DFT results

DFT (r2SCAN) run on amorphous InGaZnO4, In atom (with a share of the trapped electrons; neighbours O at 2.10, 2.17, 2.31 and 2.33 Å; nearest metal Zn at 2.57 Å; 1.66 Å from the defect) at an O vacancy (charge 0; the missing O was bonded to 3 In and 1 Zn; nearest metals In at 1.7 Å, Zn at 1.7 Å, In at 2.3 Å, In at 2.6 Å and Ga at 3.6 Å) (remark: not checked against measurements; a learned potential made the glass; with the core hole its sign may differ) finished: initial-state contribution to the In 1s binding energy shift from the average over In atoms in the defect-free film = 0.17 eV, In 1s BE shift (initial state only, same atom, defective minus pristine) = 0.04 eV
rev-vdW-DF2 run on Ni(111) with adsorbed CCHCCHC finished: shortest C–Ni bond length between adsorbate and surface = 1.83 Å, longest intra-adsorbate C-C bond length = 1.45 Å, C-H bond length of the adsorbed species = 1.10 Å
rev-vdW-DF2 run on solid Co(C8H7F3NO2)2 (C8H7F3NO2 has SMILES Cc1nc(C=C([O-])C(F)(F)F)oc1C), molecular solid, P21/c, 4 f.u. per primitive cell finished: dens. = 1.703 g/cm³, unique-axis lattice constant = 11.475 Å
B2GP-PLYP-D3(BJ)//ωB97X-D3(BJ) run on dipolar dissociation (DD) of an isolated ZnCl(NiPr2) molecule by electron impact to give ZnCl⁻ and isomerized NiPr2⁺ (remark: not checked against measurements) finished: E_th (thermochemical, 0 K) = 6.02 eV
RPBE//rev-vdW-DF2 run on SiI3OC(CH3)(CHC(CH3)(O)) adsorbed on Ru/Si-terminated CsCl-type RuSi(110) (remark: the same calculation in rev-vdW-DF2 missed its lab check; a lower, chelated state may have been missed) finished: adsorbate binding energy (negative = attractive) = 0.89 eV, formation energy, gas references CH4, H2O, SiH4, HI and H2 = 5.33 eV
r2SCAN+rVV10 run on bare Mo(110) surface, MoCl5 adsorbed on a full inhibitor layer of pinacolborane (bound by HBpin → BC6H12O2* + ½ H2; 2.6 per nm²), less one molecule per cell,, A = 1.54 nm² per cell (remark: not checked against measurements) finished: non-dissociative adsorption energy (negative if bound) = -6.87 eV
DFT (r2SCAN) run on amorphous In-Zn-O with In:Zn = 1:2, Zn atom (bonded to 4 O; 2.57 Å from the defect) at interstitial H (charge +1; as a hydroxyl; nearest metals Zn at 2.4 Å, Zn at 2.6 Å, Zn at 2.6 Å, In at 2.7 Å and Zn at 2.8 Å) (remark: such values missed their lab check; a learned potential made the glass) finished: ⁶⁷Zn quadrupole coupling C_Q (eQV_zz/h) = -15.5 MHz, EFG tensor asymmetry = 0.69
ωB97M-V//ωB97X-D3(BJ) run on the gas-phase dissociation Mo(NCMe)⁻ → Mo⁻ + MeCN, NCMe: acetonitrile (remark: not checked against measurements; a ground state's spin is unsure) finished: ΔE of dissociation at 0 K = 0.58 eV
harmonic transition-state theory on rev-vdW-DF2 run on CH3C(CH3)NC(ad) → CH3C(CH2)NC(ad) + H(ad) on Ni/Si-terminated NiSi(111) precovered with 13.0 × 10¹⁴ Si atoms/cm², in-plane cell area 1.16 nm² (remark: this method missed its lab check on clean surfaces' barriers; the surface itself rearranges) finished: log₁₀(k_−1/s⁻¹), reverse step, per site with θ = 1 for each reacting adsorbate, T = 300 °C = 4.5
optB88-vdW//rev-vdW-DF2 run on atomic Cl adsorbed on N-terminated ε-TaN(10-11) (remark: the same calculation in rev-vdW-DF2 missed its lab check on binding energies) finished: ΔG of adsorption at 200 °C and a pressure of 10 Pa, harmonic adsorbate model = -3.79 eV, ΔG of adsorption at 300 °C and a pressure of 10 Pa, harmonic adsorbate model = -3.58 eV, ΔG of adsorption at 400 °C and a pressure of 10 Pa, harmonic adsorbate model = -3.38 eV
DD-PBE0 on HSE06 geometries run on alpha-quartz silicon dioxide, magnesium–nitrogen defect pair (Mg_Si–N_O), charge -1, spin 1, about C1 symmetry, nucleus: O with 2 Si at 1.60 to 1.61 Å, 2.7 Å from the atom with the most spin finished: isotropic part of the ¹⁷O hyperfine tensor = -6.08 MHz, anisotropic ¹⁷O hyperfine coupling constant b (A∥ = a + 2b) = -1.64 MHz, ¹⁷O quadrupole coupling constant = -5.38 MHz, integrated spin magnetization in the atom's Voronoi volume = 0.019 electrons
PBEsol ΔSCF on r2SCAN+rVV10 geometries run on AlN(10-10), with one NH2 on each top Al and one H on each top N, surface N atom (bonded to 2 H and Al, and to Al of the adsorbate; donating 2 H bonds to N; level with the adsorbate-free surface's top heavy atom) beside the adsorbed product of the step N-H* + AlCl3 → N-AlCl2* + HCl, coverage 1.08 per nm² (remark: its lab check passed, but had no case like this; the product may have lower forms) finished: N 1s core ionization energy (relative to the vacuum level of the surface with no adsorbate, calibrated using one experimental peak) = 402.79 eV, N 1s core-level shift with respect to the substrate line = 1.85 eV
rev-vdW-DF2 run on W(OH)Cl4 on Si-terminated tetragonal WSi2(112) (remark: the surface itself rearranges; some starts fell apart, so it may be short-lived) finished: net QTAIM charge on the adsorbate = -1.81 e, change in work function due to adsorption of one adsorbate per 1.24 nm² = 0.53 eV, highest harmonic vibrational frequency of the adsorbate = 3482 cm-1
r2SCAN-D4/SMD//B3LYP-D4 run on H3PO4 attack on GeH3-OH in water with cleavage of the Ge-O bond, 3 added explicit waters, c(etchant) = 1 mol/L, associative path instead of the lowest path located (remark: this method missed its lab check; rough, as a constrained structure stands in for a saddle; a structure keeps a stray imaginary mode) finished: free energy of activation ΔG_act (25 °C, max. rise from reactants or any prior minimum) = 44.3 kJ/mol
BEEF-vdW on rescaled rev-vdW-DF2 geometries run on subsurface F_i in Ir(111), 1.7 F nm⁻², minimum-energy site for 2.15 Å ≤ depth ≤ 4.3 Å (remark: the same calculation in rev-vdW-DF2 missed its lab check on pure metals) finished: ΔE_abs(F) vs. HF(g) − ½ H2(g) (< 0 exothermic) = 6.57 eV, energy relative to the F adatom = 6.35 eV
DFT (LDA) run on Sc-doped, O-deficient anatase TiO2 (2 Sc_Ti + 1 V_O in 12 f.u.), most favorable arrangement found, P1 symmetry, no external stress, a ≤ b in the ideal anatase frame (remark: not checked against measurements) finished: lattice parameter along the a axis = 3.734 Å, lattice parameter b = 3.820 Å, unit-cell edge length c = 9.721 Å, formula-unit volume = 34.66 Å3, maximum lattice angle deviation from 90° = 0.7 °
hybrid DFT (HSE06) run on GaAs (gallium(III) arsenide), substitutional vanadium impurity at the gallium site, neutral charge state, spin magnetic moment 2 μ_B (remark: from a small supercell, whose images affect the defect strongly) finished: on-site IFC of V (isotropic) = 11.7 eV/Å²
ωB97X-D3(BJ) run on gaseous GaMe2(NEtMe), name: (ethylmethylamido)dimethylgallium finished: Ga Hirshfeld charge = 0.50 e, net charge on each methyl ligand from Hirshfeld population analysis = -0.16 e, sum of Hirshfeld atomic charges over the ethylmethylamido ligand = -0.19 e
r2SCAN+rVV10 run on substrate-free HfO2 film 5 cation layers thick, cut parallel to the (-111) plane of the monoclinic P21/c crystal, with 5 adsorbed H2O per face in a 44 Å² surface unit cell (remark: not checked against measurements; some molecules are loosely bound and turn easily; sensitive to the arrangement of H; the k-mesh can miss a band edge) finished: depth of the bulk conduction band minimum below the mean vacuum level of the two faces = 1.99 eV
DFT-PBEsol run on P21/c ZrO2 with 6.25% of the cations replaced by La, charge-balanced by O vacancies at 1.56% site concentration, lattice-matched to the polar phase's (001) plane under -3% biaxial strain, own minimum-energy orientation, cation disorder from a single Zr30La2O63 SQS (remark: not checked against measurements) finished: average clamped static dielectric constant = 20.2, static ε^S_33 in the film frame, long axis along the normal and twofold axis in the plane = 17.6, direction-averaged optical permittivity = 5.35, smallest principal component of the clamped static dielectric tensor = 17.5, intermediate principal component of the static permittivity tensor (clamped) = 21.0, highest principal component of the static clamped-strain permittivity = 22.2
LDA on PBEsol geometries run on a-Al2Lu, melted and then quenched (remark: a learned potential made the glass) finished: N(E_F) = 0.55 states/(eV atom), energy above the Fd-3m crystal = 0.229 eV/atom
scalar-relativistic r2SCAN run on free pair of neutral palladium and osmium atoms, for the lowest-energy unrestricted determinant found finished: number of excess majority-spin electrons at a distance of 1.8 Å = 4, number of excess majority-spin electrons at a distance of 2 Å = 4, number of excess majority-spin electrons at a distance of 2.2 Å = 4
r2SCAN+rVV10 run on Cu(111) clean surface, reaction MoO2Cl2 → MoO2Cl* + Cl* (dissociative adsorption), A = 0.88 nm² per surface cell (remark: the saddle covers only a later part of the step) finished: zero point energy correction to the activation barrier from the path's start = -0.01 eV, zero-point energy correction to the transition-state energy relative to the separated reactants = -0.01 eV
optB88-vdW//rev-vdW-DF2 run on dissociation of adsorbed CH3CHO into adsorbed CH3CO and H on Ru(10-15) (remark: not checked against measurements) finished: energy change of the surface reaction, each species adsorbed on its own = -0.30 eV